We ran SOGGA on In3BiS2SeTe3 in #44 (remark: doubtful: it includes the strain energy of another functional's geometry) and found that its formation energy per atom is -0.2 eV/atom. We ran DFT-r2SCAN on ScRu3Sn2 in P-3m1 and found that its near-Fermi-level density of states (DOS, window half-width ≈ 0.4 eV) is 0.419 states/eV per atom. When the ZnMoN2 (11-20) surface in #186 (d_slab = 4.3 Å) is calculated with optB88-vdW (remark: doubtful: it includes the strain energy of another functional's geometry), the surface energy per unit area is 2.0 J m-2. When the CaAuIn2 (110) surface in #63 (d_slab = 8.4 Å) is calculated with DFT-HSE06, the near-Fermi-level density of states (DOS, window half-width ≈ 0.2 eV) is 0.363 states/eV per atom. We ran r²SCAN+D3(BJ)-ATM on Zr replacing Nb in ζ-Nb2O5 (substituted fraction x = 1/8) and found that its substitution energy is 0.6 eV. We ran DFT-r2SCAN on SrCaZrPbO6 in #146 and found that its formation energy per atom is -2.7 eV/atom. We ran SevenNet-l3i5 (machine-learned potential) on Ru replacing W in WAl5 in #182 (substituted fraction x = 1/6) and found that its substitution energy is -0.6 eV. When Se replacing P in Ga3Al3N4P2 in #115 (substituted fraction x = 1/8) is calculated with DFT-PBEsol, the calculated energy gap between occupied and unoccupied states is 0.000 eV. We ran DFT-HSE06 on Te substituting for As (site 3 of 4) in In6GaAs7 in P1 (1 in 14) and found that its calculated largest gap near E_F is 0.275 eV and its calculated energy gap between occupied and unoccupied states is 0.000 eV. When AlInSe2 in Cm is calculated with HSE06+D3(BJ) (remark: doubtful: it includes the strain energy of another functional's geometry), the enthalpy of mixing ΔH_mix from the R3m end members InSe and AlSe is -15.25 meV atom⁻¹. We ran DFT-PBEsol on Al replacing Ge (10-fold site) in HfTi3Ge2Si6 in #5 (substituted fraction x = 1/6) and found that its substitution energy is 0.3 eV. When Ti replacing Sc in YScCu2Ga2 in #164 (substituted fraction x = 1/6) is calculated with DFT-HSE06, the near-Fermi-level density of states (DOS, window half-width ≈ 0.4 eV) is 0.398 states/eV per atom. We ran DFT-HSE06 on Co replacing Bi in tetragonal zircon BiVO4 (doped with 12.5% cobalt) and found that its unit-cell edge length a is 7.207 Å, its lattice parameter c is 6.447 Å and its lattice volume change on a per-atom basis is -2.232 %. When the (110) surface of FePt4Pd4 in I4/mmm (11.6 Å film) is calculated with DFT-HSE06, the magnetic moment is 0.8 Bohr magnetons per atom. We ran r²SCAN+D3(BJ) on Ba substituting for Rb in Rb2RhF6 in P-3m1 (1 in 6) and found that its calculated largest gap near E_F is 2.312 eV and its calculated energy gap between occupied and unoccupied states is 0.000 eV. When a neutral Sc monovacancy (10-fold site) in Sc7NiI12 in #148 (40-atom simulation cell) is calculated with DFT-PBEsol, the total spin moment m_s of the cell is 1 μB and the highest spin moment of any atom is 0.241 μB. When Ge2STe in #11 is calculated with SCAN+rVV10, the calculated electronic band gap is 0.5 eV. When the Ba4Ag2O (100) surface in #11 (d_slab = 14.6 Å) is calculated with DFT-HSE06, the calculated electronic band gap is 0.0 eV. We ran DFT-PBEsol on a neutral Y monovacancy in YOs3B2 in #191 (36-atom simulation cell) and found that its near-Fermi-level density of states (DOS, window half-width ≈ 0.4 eV) is 0.666 states/eV per atom. When LaY5As3P3 in #8 is calculated with PET-MAD-S 1.6 (machine-learned potential), the formation energy per atom is -1.8 eV/atom. We ran DFT-HSE06 on Zn2PbGeAs4 in C2 and found that its calculated electronic band gap is 0.4 eV. When a 2D sheet of SnZrO3 in #148 (2 monolayers) is calculated with DFT-r2SCAN, the ionization potential (IP) is 5.3 eV. We ran DFT-HSE06 on the Gd3CuO6 (110) surface in #2 (d_slab = 5.9 Å) (remark: doubtful: the cells may differ in a second way, such as a distortion that only some of them made, so their differences needn't come from the stated change) and found that its calculated electronic band gap is 2.3 eV. When the Co3Ga2Al2 (0001) surface in #166 (d_slab = 19.2 Å) is calculated with DFT-r2SCAN, the mean nearest-neighbour (NN) spacing is 2.415 Å, the geometric slab thickness excluding atomic radii is 17.66 Å and the shortest interatomic distance is 2.394 Å. We ran vdW-DF-cx on a neutral Cd-on-Pb antisite in Pb2CdS3 in P-3m1 (24-atom cell, from the pure elements) (remark: doubtful: it includes the strain energy of another functional's geometry) and found that its E_f is 0.3 eV. We ran r²SCAN+D3(BJ) on a 2D sheet of TaTi2Sn2Se10 in #12 (2 monolayers) and found that its WF is 5.5 eV. When the Ni2CuAl2 (11-20) surface in #160 (d_slab = 5.3 Å) is calculated with DFT-r2SCAN, the WF is 4.4 eV. When a neutral Al antisite on the Fe site (next to 6 Fe) in Nb3Fe7CoAl in #156 (vs. pure elements, 36 atoms/cell) is calculated with PET-OMat-S (machine-learned potential) (remark: not the ground state), the E_f is -0.8 eV. We ran DFT-PBEsol on Rh2In5 in #12 and found that its near-Fermi-level density of states (DOS, window half-width ≈ 0.2 eV) is 0.313 states/eV per atom, its arithmetic mean of the Voigt and Reuss shear moduli is 35.50 GPa, its aggregate Young's modulus Y (VRH) is 95.03 GPa, its Poisson's ratio (Hill) is 0.338, its aggregate compressional wave velocity V_P is 3.958 km s⁻¹ and its polycrystalline transverse sound velocity is 1.956 km s⁻¹. When the Au4Cu4Ge (001) surface in #139 (d_slab = 7.5 Å) is calculated with rev-vdW-DF2 (remark: doubtful), the near-Fermi-level density of states (DOS, window half-width ≈ 0.2 eV) is 0.341 states/eV per atom. When the Hf2Ti3CN4 (110) surface in #107 (d_slab = 6.5 Å) is calculated with DFT-HSE06, the near-Fermi-level density of states (DOS, window half-width ≈ 0.2 eV) is 0.271 states/eV per atom. We ran r²SCAN+SOC on the (110) surface of ScAuAg in I4mm (7.4 Å film) and found that its WF is 4.1 eV.